{"formula": "Br₄F₂Rb₂Ru", "sg": "C2/m, no. 12", "xc": "r2SCAN+rVV10", "mean atoms-in-molecules (AIM) basin volume for Rb [Å³]": 27.2, "mean atoms-in-molecules (AIM) basin volume for Ru [Å³]": 12.8, "mean atoms-in-molecules (AIM) basin volume for Br [Å³]": 36.2, "mean atoms-in-molecules (AIM) basin volume for F [Å³]": 17.4}
{"formula": "MgZn₁₃", "sg": "Fm3̄c, no. 226", "xc": "r2SCAN", "mean atoms-in-molecules (AIM) basin volume for Mg [Å³]": 10.5, "mean atoms-in-molecules (AIM) basin volume for Zn [Å³]": 15.8}